| Crystal | Space group | Case | Method | Remark | Result | observed |
|---|---|---|---|---|---|---|
| RhO2 | P42/mnm | - | PET-OMat-S (machine-learned potential) | - | volume 10.6 Å³ per atom | - |
| rhombohedral ScSbSe<sub>2</sub>Te | R3m, rhombohedral | - | PBE+D3(BJ) | - | lowest optical phonon at the zone centre (negative if imaginary) 51.82 cm⁻¹ | - |
| hexagonal Au<sub>2</sub>Th | P6/mmm, hexagonal | P = 3 GPa | PBEsol | - | density of states within about 0.2 eV of the Fermi level 0.593 states/eV per atom; mean Fermi velocity 5.029 10⁵ m/s | - |
| marcasite-type OsP2 | Pnnm | -2% uniaxial strain along [100] | GW (G0W0 from PBE) | doubtful: the step to a band edge, which was taken from another method's bands, may not hold here | computed band gap 1.02 eV | unstrained OsP2 (Pnnm): optical gap 1.2 eV (ceramic, 298 K, diffuse reflectance) |